Task: estimate the GGA-PBEsol result for MgNi₄As₂ (#136).
Answer: bulk elastic modulus 154 GPa